At the optB88-vdW on rev-vdW-DF2 geometries level, an ordered monolayer of the phosphonic acid C11H23O3P (R-PO(OH)2 → RPO3H* + ½ H2, R = undec-10-enyl) on bare Pt(111) (3.75 molecules per nm², 1 per cell) (remark: not checked against measurements) shows a grafting energy per molecule from the vapour onto the ungrafted surface (favourable when negative) of -2.09 eV.

At the optB88-vdW on rev-vdW-DF2 geometries level, an ordered monolayer of the alcohol C4H10O (R-OH → RO* + H*, R = butyl, H* on a surface anion) on clean AlN(10-10) surface (4.32 molecules/nm², 2 per cell) (remark: not checked against measurements) shows a grafting energy per molecule from the vapour onto the ungrafted surface (favourable when negative) of -3.60 eV.

According to rev-vdW-DF2, an ordered monolayer of the carboxylic acid C7HF5O2 (R-COOH → RCOO* + ½ H2, R = pentafluorophenyl) on (111) face of bare rhodium (2.68 molecules/nm², 1 per cell) (remark: not checked against measurements) has a grafting energy per molecule from the vapour onto the ungrafted surface (favourable when negative) of -1.20 eV, an energy change per unit area on reaction of the gas with the uncoated surface (negative if energy is released) of -3.2 eV/nm² and a substrate work function before coating of 5.45 eV.

According to rev-vdW-DF2, an ordered monolayer of the thiol C2H6S (R-SH → RS* + ½ H2, R = ethyl) on bare RuAl(110) (5.32 molecules per nm², 2 per cell) (remark: not checked against measurements; r2SCAN+rVV10's magnetism here may be an artefact) has a grafting energy per molecule from the vapour onto the ungrafted surface (favourable when negative) of -2.12 eV, an energy change per unit area on reaction of the gas with the uncoated surface (negative if energy is released) of -11.3 eV/nm² and a substrate work function before coating of 4.94 eV.